ZrSi2 (space group Cmcm), added Cl atom, having replaced one Si by kick-out, that Si pushed off its site by DFT-PBEsol (remark: not checked against measurements; a lower pair with a displaced host atom isn't counted; a host atom left its site as it relaxed) → E_f − E_f,min for Cl sites, Zr-rich limit bounded by zero native defect formation energy 3.62 eV, E_f − E_f,min for Cl sites, Si-rich limit bounded by zero native defect formation energy 2.01 eV, defect formation energy relative to the lowest-energy Cl site, with chemical potentials halfway between their extremes 2.71 eV
AlAu (space group P21/m), interstitial Cl atom, one Au displaced off-site, unit-cell angle β = 92° by DFT-PBEsol (remark: not checked against measurements; a lower pair with a displaced host atom isn't counted; may depend on the cell's size) → E_f − E_f,min for Cl sites, Au-rich limit bounded by zero native defect formation energy 1.05 eV, E_f − E_f,min for Cl sites, Al-rich limit bounded by zero native defect formation energy 2.00 eV, defect formation energy relative to the lowest-energy Cl site, with chemical potentials halfway between their extremes 1.52 eV
PdSi (space group Pnma), Cl on the Si site by DFT-r2SCAN (remark: not checked against measurements; a lower pair with a displaced host atom isn't counted) → E_f − E_f,min for Cl sites, Si-rich limit bounded by zero native defect formation energy 0.50 eV